According to r²SCAN ΔSCF on r²SCAN+rVV10 geometries, a surface Si atom (bonded to 3 Co and 2 Si, and to O of the adsorbate; level with the adsorbate-free surface's top heavy atom) beside intact adsorbed COS on clean Si-Co-Si trilayer-terminated CoSi$_2$(111) (adsorbed at an areal density of 0.91/nm²) (remark: its lab check passed, but had no case like this; at best metastable, as a reacted form is lower) has a core-level Si 2p3/2 binding energy (from the Fermi level, calibrated to one measured line) of 99.76 eV, a core-level Si 2p3/2 binding-energy shift (relative to the substrate's own line) of 0.37 eV, an initial-state part of the Si 2p3/2 shift (relative to the substrate's own line) of 0.34 eV and a final-state (screening) part of the Si 2p3/2 shift (relative to the substrate's own line) of 0.03 eV.
At the HSE06 ΔSCF on r²SCAN+rVV10 geometries level, a surface Si atom (bonded to 3 Si, and to Cl of the adsorbate; 0.3 Å below the adsorbate-free surface's top heavy atom; one of 2 alike) beside reacted PCl3 (split into P (on Si) and 3 × Cl (on Si)) on bare Si(100) slab with p(2×2) dimer buckling (adsorbed at an areal density of 0.85/nm²) (remark: its lab check passed, but had no case like this; other products may be lower) shows a core-level Si 2p3/2 binding energy (from the vacuum level of the adsorbate-free surface, calibrated to one measured line) of 105.15 eV and a core-level Si 2p3/2 binding-energy shift (relative to the substrate's own line) of 0.86 eV.
At the HSE06 ΔSCF on r²SCAN+rVV10 geometries level, a Si atom (in C4H12NSi; bonded to 2 H and N, and to O of the surface) of the adsorbed product of the step O-H* + SiH2(NEt2)2 → O-SiH2(NEt2)* + HNEt2 on non-crystalline SiO$_2$ carrying 4.1 OH per nm² of surface (adsorbed at an areal density of 0.69/nm²) (remark: its lab check passed, but had no case like this; one small patch, and a learned potential made the glass; the surface is metastable, as it has a lower form; the product may have lower forms) shows a core-level Si 2p3/2 binding energy (from the vacuum level of the adsorbate-free surface, calibrated to one measured line) of 107.48 eV and a core-level Si 2p3/2 binding-energy shift (relative to the substrate's own line) of -1.44 eV.
According to r²SCAN ΔSCF on r²SCAN+rVV10 geometries, a Si atom (bonded to 3 H, and to Ti of the surface) of intact adsorbed SiH4 on clean C54-TiSi$_2$(001) (adsorbed at an areal density of 0.64/nm²) (remark: its lab check passed, but had no case like this; the thin slab distorts; the surface is metastable, as it has a lower form) has a core-level Si 2p3/2 binding energy (from the Fermi level, calibrated to one measured line) of 99.92 eV, a core-level Si 2p3/2 binding-energy shift (relative to the substrate's own line) of 0.95 eV, an initial-state part of the Si 2p3/2 shift (relative to the substrate's own line) of 0.30 eV and a final-state (screening) part of the Si 2p3/2 shift (relative to the substrate's own line) of 0.65 eV.
At the PBEsol ΔSCF on r²SCAN+rVV10 geometries level, a Si atom (bonded to H and 3 C) of intact adsorbed SiHMe3 on pristine (0001) facet of α-phase Al$_2$O$_3$ (adsorbed at an areal density of 0.73/nm²) (remark: its lab check passed, but had no case like this; at best metastable, as a reacted form is lower) shows a core-level Si 2p3/2 binding energy (from the vacuum level of the adsorbate-free surface, calibrated to one measured line) of 106.29 eV.
At the r²SCAN ΔSCF on r²SCAN+rVV10 geometries level, a surface Si atom (bonded to 3 N, and to O of the adsorbate; 1.9 Å below the adsorbate-free surface's top heavy atom) beside adsorbed atomic O on amorphous Si$_3$N$_4$ with areal densities of 4.3 × 10¹⁴ NH$_2$/cm² and 4.3 × 10¹⁴ NH/cm² (adsorbed at an areal density of 0.86/nm²) (remark: its lab check passed, but had no case like this; one small patch, and a learned potential made the glass; the surface is metastable, as it has a lower form; a bond of the surface opens) shows a core-level Si 2p3/2 binding energy (from the vacuum level of the adsorbate-free surface, calibrated to one measured line) of 105.44 eV, a core-level Si 2p3/2 binding-energy shift (relative to the substrate's own line) of 0.21 eV, an initial-state part of the Si 2p3/2 shift (relative to the substrate's own line) of 0.05 eV and a final-state (screening) part of the Si 2p3/2 shift (relative to the substrate's own line) of 0.16 eV.
At the r²SCAN ΔSCF on r²SCAN+rVV10 geometries level, a surface Si atom (bonded to 4 Ni and Si, and to F of the adsorbate; 0.1 Å above the adsorbate-free surface's top heavy atom) beside reacted CF2 (split into CF (on Ni and Si) and F (on Si)) on clean NiSi(010) slab (Miller indices referred to the Pnma cell with b shortest) (adsorbed at an areal density of 0.89/nm²) (remark: its lab check passed, but had no case like this; the thin slab distorts; the surface is metastable, as it has a lower form; other products may be lower) shows a core-level Si 2p3/2 binding energy (from the Fermi level, calibrated to one measured line) of 99.98 eV, a core-level Si 2p3/2 binding-energy shift (relative to the substrate's own line) of 0.41 eV, an initial-state part of the Si 2p3/2 shift (relative to the substrate's own line) of 0.15 eV and a final-state (screening) part of the Si 2p3/2 shift (relative to the substrate's own line) of 0.26 eV.
According to r²SCAN ΔSCF on r²SCAN+rVV10 geometries, a Si atom (bonded to 4 F, and to 2 O of the surface) of intact adsorbed SiF4 on HfO$_2$($\bar{1}$11) (monoclinic, hydroxylated, 2.3 terminal OH nm⁻² + 2.3 bridging OH nm⁻²) (adsorbed at an areal density of 0.76/nm²) (remark: its lab check passed, but had no case like this) has a core-level Si 2p3/2 binding energy (from the vacuum level of the adsorbate-free surface, calibrated to one measured line) of 108.45 eV.